| crystal | system | functional | remark | ⁶⁷Zn quadrupole coupling C_Q (eQV_zz/h) [MHz] |
|---|---|---|---|---|
| a-InGaZnO₄ | Zn atom (bonded to 4 O; 2.85 Å from the defect) at an O vacancy holding two H (charge +2; as one H on metal and a hydroxyl; the missing O was bonded to 3 In and 1 Zn; nearest metals In at 1.8 Å, Zn at 2.0 Å, In at 2.4 Å, In at 2.6 Å and Ga at 3.5 Å) | HSE06 on r2SCAN geometries | such values missed their lab check; a learned potential made the glass; includes a lasting rearrangement of the glass; the sign means little, as η is near 1 | -9.2 |